DFT results

A free-standing 0.76 nm diameter [2-1-10] nanowire of Pd2Al3 (P-3m1) (12 atoms per repeat, as Al7Pd5) was studied in r2SCAN (remark: partly reconstructed from the ideal cut), where its mean change in bond length after relaxation, relative to the as-cut structure equals -1.4 % and its largest center-to-center distance between atoms across the nanowire equals 7.2 Å.